transition-state theory on r2SCAN+rVV10 run on SiOCH, modeled as methylated amorphous SiO2 with 2.8 Si-CH3 and 1.4 OH per nm², (2,4-dimethylpentadienyl)(ethylcyclopentadienyl)ruthenium adsorbed on a full inhibitor layer of bis(dimethylamino)dimethylsilane (bound by SiMe2(NMe2)2 + H* → SiC4H12N* + C2H7N; 0.7 per nm²), 1.45 nm² supercell, gas pressure 10 Pa (remark: not checked against measurements; one patch of a glass that a learned potential made; the slab may have a lower form; with estimated vibrations) finished: lg θeq for molecular adsorption at 250 °C, with no reactions considered = -8.8
HSE06 on r2SCAN geometries run on a-In–Ga–Zn–O with cation ratio In:Ga:Zn = 4:1:1, Ga atom (bonded to 4 O; 3.63 Å from the defect) at an O vacancy (charge +2; the missing O was bonded to 3 In and 1 Zn; nearest metals In at 2.3 Å, In at 2.4 Å, In at 2.4 Å, Zn at 2.7 Å and Ga at 3.6 Å) (remark: such values missed their lab check; a learned potential made the glass; includes a lasting rearrangement of the glass) finished: ⁷¹Ga QCC (C_Q) = -10.3 MHz
scalar-relativistic r2SCAN run on isolated neutral Hf–Hf atom pair, lowest electronic state found, unrestricted calculation (remark: spin-contaminated, so the true ground state's may differ) finished: Nα − Nβ at R = 0.45 Å = 0.00, Nα − Nβ at R = 0.6 Å = 0.00, Nα − Nβ at R = 1.4 Å = 0.00, Nα − Nβ at R = 1.5 Å = 0.00, Nα − Nβ at R = 1.6 Å = 0.00
ωB97M-V//ωB97X-D3(BJ) run on gaseous MnCp, name: (cyclopentadienyl)manganese finished: cation relaxation energy (E_relaxed − E_neutral geometry) = -0.20 eV, energy of the relaxed anion relative to the anion at the neutral geometry = -0.15 eV
LAK on r2SCAN geometries run on a-In–Ga–Zn–O with cation ratio In:Ga:Zn = 2:3:1, Ga atom (bonded to 4 O; 3.96 Å from the defect) at an O vacancy holding one H (charge +1; as H on metal; the missing O was bonded to 1 In, 2 Ga and 1 Zn; nearest metals Ga at 2.0 Å, Ga at 2.2 Å, Zn at 2.2 Å, In at 2.6 Å and Ga at 2.9 Å) (remark: such values missed their lab check; a learned potential made the glass; includes a lasting rearrangement of the glass) finished: ⁷¹Ga QCC (C_Q) = 16.6 MHz
r2SCAN meta-GGA run on hafnium disilicide (HfSi2) in Cmcm, Si on Hf's site paired with one Hf vacancy (remark: not checked against measurements) finished: association energy (energy cost of separating the pair) for Hf vacancy and Si on Hf's site = 0.02 eV
HSE06 ΔSCF run on Si(001)–Si4O5N2 interface, Si atom (bonded to 3 Si at 2.35 to 2.51 Å; 1.9 Å from the defect's centre; 5.8 Å into the Si from the interface) at a Si vacancy (charge 0; 5.1 Å into the Si from the interface) in a stack (remark: atoms' shifts narrowly missed their lab check; one small model of the interface; the frozen core made Si's shifts 12% too large in test molecules) finished: Si 2p binding energy shift with respect to the same atom without the defect = 0.36 eV
r2SCAN+rVV10 run on NH2- and NH-covered beta-phase Si3N4(0001) (6.0 and 6.0 per nm², respectively), surface N atom (bonded to H and Si, and to C of the adsorbate; accepting an H bond from N, donating an H bond to N; level with the adsorbate-free surface's top heavy atom) beside reacted CH2 (turned into CH3 (with H from the slab, on N)), at a coverage of 0.67/nm² (remark: other products may be lower) finished: bonded N–H distance = 1.01 angstrom, bonded N–Si distance = 1.73 angstrom, d(N–C_ads) = 1.46 angstrom, d(H···A) of the H-bond accepted from N = 2.27 angstrom, H···N hydrogen-bond length (as donor) = 2.09 angstrom
r2SCAN meta-GGA run on monoclinic ZrO2 in P21/c, N on O's site next to interstitial H, charge +2, on the O site with 3 Zr at 2.05 to 2.16 Å, atom: O with 1 N at 1.48 Å and 3 Zr at 2.23 to 2.28 Å, 1.5 Å from the defect finished: ground-state Bader charge of O = -0.91 e, O Bader charge variation ΔQ with respect to the perfect lattice = 0.39 e
ωB97M-V/SMD//B3LYP-D4 run on the aqueous cleavage of the Ga-O bond of Ga(OH)2(H2O)-OGa(OH)2(H2O) (a cluster model of Ga2O3) by HF, 3 further explicit waters, etchant at 1 mol/L, a path on which the metal first binds the new group (remark: this method missed its lab check; the metal has fewer neighbors than in many solids, so may react far more easily than its film; the metal may hold too few waters; ωB97M-V's barriers on metals are below measured ones; forms with a further bridge, which can be much lower, were left out) finished: Gibbs free energy of activation ΔG‡ at 25 °C for the greatest climb from the reactants or any previously reached minimum = 30.9 kJ/mol, log10 k (Eyring, per bond, k in s⁻¹, 25 °C, 1 M etchant) = 7.4
r2SCAN meta-GGA run on a-InGaZnO4 obtained at a quenching rate of 270 K ps⁻¹, O atom (bonded to 2 In and 1 Ga; 2.60 Å from the defect) at an O vacancy holding one H (charge -1; as H on metal; the missing O was bonded to 2 In and 2 Ga; nearest metals Ga at 1.8 Å, Ga at 2.3 Å, In at 2.5 Å, Zn at 3.4 Å and In at 3.5 Å) (remark: not checked against measurements; a learned potential made the glass; the structure isn't a minimum in HSE06; it may ionize in a larger cell; metals trap two of the electrons, and in HSE06 such forms are almost never as stable as charge +1; includes a lasting rearrangement of the glass; without the cell's charged background, about 0.2 eV higher per unit of positive charge; with the core hole its sign may differ) finished: O 1s BE shift (initial state only) vs. mean O BE of the defect-free film = -0.50 eV, initial-state ΔBE(O 1s) vs. the same atom without the defect = -0.14 eV
transition-state theory on optB88-vdW//r2SCAN+rVV10 run on bare Co(0001), reaction [C2H3O2]* + MoO2Cl2 → Cl* + [C2H3O2]MoO2Cl* at a full inhibitor layer of acetic acid (bound by AcOH → C2H3O2* + ½ H2; 6.8 per nm²), less one molecule per cell,, 1.47 nm² cell, gas at 10 Pa (remark: not checked against measurements; a lower path may exist; from a constrained structure, not a true saddle; the product can fall back, so it assumes a further step that takes 1 s; the top may be a constrained point on the way into the layer; with estimated vibrations) finished: log10 of the site-normalized net reaction rate in s⁻¹ at 250 °C, with competing channels neglected = 0.8, log10 of the site-normalized net reaction rate in s⁻¹ at 400 °C, with competing channels neglected = -2.3, log10 of the site-normalized net reaction rate in s⁻¹ at 550 °C, with competing channels neglected = -4.3
scalar-relativistic r2SCAN run on free pair of neutral lithium and titanium atoms, lowest electronic state found, unrestricted calculation finished: expectation value of the S² operator with the atoms 1.3 Å apart = 3.79, expectation value of the S² operator with the atoms 1.4 Å apart = 3.80, expectation value of the S² operator with the atoms 1.5 Å apart = 3.80, expectation value of the S² operator with the atoms 1.6 Å apart = 3.81, expectation value of the S² operator with the atoms 1.8 Å apart = 3.85, expectation value of the S² operator with the atoms 2 Å apart = 3.86
transition-state theory on optB88-vdW//r2SCAN+rVV10 run on amorphous Al2O3 surface with an OH density of 7.2 nm⁻², reaction O-H* + Si2H6 → O-SiH3* + SiH4, 1.11 nm² supercell, gas pressure 10 Pa (remark: r2SCAN+rVV10 missed its lab check on sticking probabilities; includes a surface proton's move; one patch of a glass that a learned potential made; other bonds change too; the slab has a lower form) finished: Arrhenius activation energy of the reaction from the adsorbed state at 250 °C = 0.99 eV, log k (base 10, k in s⁻¹) for the surface reaction from the adsorbed state at 250 °C = 2.1
harmonic transition-state theory on optB88-vdW//rev-vdW-DF2 run on the reaction NbBr2* + H* → NbBr* + HBr* on Si-terminated NbSi2(10-12) (remark: the same calculation in rev-vdW-DF2 missed its lab check on barriers) finished: log10(k_rev/s⁻¹) at 300 °C, per site at unit coverages = 12.1
RPBE on PBEsol geometries run on aluminium (Al) in Fm-3m, Sb on Al's site at the 1/2⟨110⟩ edge dislocation, 1/2⟨110⟩(111) slip system, dislocation line along ⟨112⟩, one defect every 9.8 Å along the dislocation (remark: the same calculation in r2SCAN missed its lab check) finished: segregation energy to the dislocation, sign chosen so that positive means attraction = 0.56 eV
harmonic transition-state theory on RPBE//rev-vdW-DF2 run on reaction Ru(dmpd)* → Ru(CH3C(CH2)CHC(CH2)CH2)* + H* on Ru(10-15), dmpd: 2,4-dimethylpentadienyl finished: log10 kf(200 °C) in s⁻¹ = 5.5, log10 kf(300 °C) in s⁻¹ = 6.7, log10 kf(400 °C) in s⁻¹ = 7.6, log10(k_rev/s⁻¹) at 300 °C, per site at unit coverages = 4.8
r2SCAN meta-GGA run on amorphous In-Ga-Zn oxide (In:Ga:Zn = 5:1:6), O atom (bonded to 1 In, 1 Ga and 2 Zn; 3.15 Å from the defect) at an O vacancy (charge +2; the missing O was bonded to 1 In, 1 Ga and 2 Zn; nearest metals In at 2.2 Å, Zn at 2.6 Å, Zn at 2.8 Å, Ga at 2.9 Å and Zn at 3.0 Å) (remark: not checked against measurements; a learned potential made the glass; the structure isn't a minimum in HSE06; without the cell's charged background, about 0.2 eV higher per unit of positive charge; with the core hole its sign may differ) finished: O 1s BE shift (initial state only) vs. mean O BE of the defect-free film = -0.04 eV, initial-state ΔBE(O 1s) vs. the same atom without the defect = -0.04 eV
ωB97X-V run on post-reaction complex of the ligand exchange MoOF4 + Al(CH3)3 → MoO(CH3)F3 + Al(CH3)2F in the gas phase, 2S+1 = 1 finished: Al–F separation for the bond created by the reaction = 1.80 angstrom, MBO of the Al–F bond that forms in the reaction = 0.60
ωB97X-D3(BJ) run on gaseous RhH2F, name: fluorodihydridorhodium (remark: a species has a lower, rearranged form) finished: r(Rh-H) (center to ligand) = 1.501 angstrom, Rh–F interatomic distance = 1.858 angstrom, θ(F–Rh–H) = 98 deg, angle subtended at Rh by two H atoms = 82 deg
HSE06 hybrid DFT run on 4H-carborundum, Rh interstitial (Rh_i), spin-polarized, total moment 1 μB at charge state +2 and 2 μB at charge state +1 (remark: the spin is unsure; such values missed their lab check) finished: energy released on relaxing charge state +2 from the equilibrium geometry of charge state +1 to its own = 0.46 eV, Huang–Rhys factor in charge state +2, starting from the geometry of charge state +1 = 8.5, ħΩ (charge +2, +2/+1 configuration coordinate) = 47 meV, energy released on relaxing charge state +1 from the equilibrium geometry of charge state +2 to its own = 0.42 eV, Huang–Rhys factor in charge state +1, starting from the geometry of charge state +2 = 8.2, ħΩ (charge +1, +2/+1 configuration coordinate) = 44 meV
ωB97X-D3(BJ) run on gaseous Si(vinyl)2, name: divinylsilicon finished: r(Si-C) (center to ligand) = 1.876 angstrom, angle subtended at Si by two C atoms = 100 deg
RPBE + transition-state theory with a kT/h prefactor run on dangling bond of N3≡Si• type near the Si3N4 interface with both polar faces of Al0.25Ga0.75N, 5.1 Å into the amorphous Si3N4 from interface 2, the N face, (000-1), of Al0.25Ga0.75N against Si3N4, total charge 0, reaction: Si-H + H′2 → Si-H′ + HH′ (remark: one path at one site in one model; not checked against measurements) finished: order of magnitude, log10(k/s⁻¹), of the forward rate with zero-point vibrational energy correction at 125 °C = -14.0, order of magnitude, log10(k/s⁻¹), of the forward rate with zero-point vibrational energy correction at 400 °C = -2.8
PBE0-D3(BJ)//ωB97X-D3(BJ) run on the gas-phase dissociative electron attachment e⁻ + NEt → CH3CHN + H⁻, parent molecule: ethylnitrene (remark: not checked against measurements) finished: 0 K thermochemical limit for the reaction = 0.74 eV
r2SCAN+rVV10 run on amorphous AlOF (a-AlOF), reaction Al(NMe2)3* → Al vacancy + Al(NMe2)3(g) at a top Al atom (originally bonded to 4 F and 2 O), rebuilt surface, 1.39 nm² simulation cell (remark: not checked against measurements; a state may be metastable; one site of one small amorphous model) finished: E_des(etch product) = 3.92 eV
PBEsol (partly with r2SCAN force constants) + T-matrix and Boltzmann transport run on elemental silicon (Si), Cr interstitial (Cr_i), defect charge +1, spin moment 5 μB, phonon-electron scattering not included (remark: the same calculation in r2SCAN missed its lab check on dopants that give free carriers; leaves out scattering by the defect's spin or reorientation) finished: critical defect density nc for a 10% loss of lattice thermal conductivity (LTC) at 300 K = 8.1e+18 cm⁻³, critical defect density nc for a 50% loss of lattice thermal conductivity (LTC) at 300 K = 1.6e+20 cm⁻³
r2SCAN meta-GGA run on Pd at the fcc Cu Σ5 (210)[001] symmetric tilt GB, substitutional at the most open Cu site, one solute per 0.86 nm² (remark: this method missed its lab check) finished: E_seg relative to a substitutional site in bulk Cu (negative if bound) = -0.35 eV
harmonic transition-state theory on optB88-vdW//rev-vdW-DF2 run on the reaction cyclo[C(CH2CH3)CH2CH2CH2CH2CH2]* → cyclo[C(CH2CH3)CH2CH2CH2CH2CH]* + H* on Mo(110) (remark: the same calculation in rev-vdW-DF2 missed its lab check on barriers) finished: log10 kf(200 °C) in s⁻¹ = 11.9, log10 kf(300 °C) in s⁻¹ = 12.2, log10 kf(400 °C) in s⁻¹ = 12.4, log10(k_rev/s⁻¹) at 300 °C, per site at unit coverages = 5.0
B2GP-PLYP-D3(BJ)//ωB97X-D3(BJ) run on gas-phase dissociative ionization e⁻ + NHtBu → NtBu + H⁺ + 2 e⁻, parent molecule: tert-butylaminyl radical (remark: not checked against measurements) finished: 0 K thermochemical limit for the reaction = 17.15 eV
ωB97M-V//ωB97X-D3(BJ) run on gaseous Mo(dmae), name: (2-dimethylaminoethoxo)molybdenum (remark: a ground state's spin is unsure) finished: Mo 5s character of the excess-electron orbital in the rearranged anion = 86 %, excess-electron orbital weight outside the occupied shells of the isolated atoms (rearranged anion) = 9 %, rms radius of the added electron's orbital after rearrangement of the anion = 2.7 angstrom
ωB97X-D3(BJ) run on gaseous SiH2ClI, name: chloroiodosilane finished: r(Si-H) (center to ligand) = 1.472 angstrom, Si–Cl interatomic distance = 2.042 angstrom, Si–I interatomic distance = 2.407 angstrom, θ(Cl–Si–H) = 109 deg, θ(Cl–Si–I) = 110 deg, angle subtended at Si by two H atoms = 112 deg
HSEsol run on zirconium(IV) silicate (ZrSiO4) in I4_1/amd, Zr-site La (LaZr), lowest-energy configuration for each charge state (remark: not checked against measurements) finished: (+1/0) thermodynamic transition level above the valence band edge = 0.12 eV, pressure coefficient of the (+1/0) transition level relative to the valence band maximum = -2 meV/GPa, pressure derivative of the (+1/0) level depth below the conduction-band minimum = 27 meV/GPa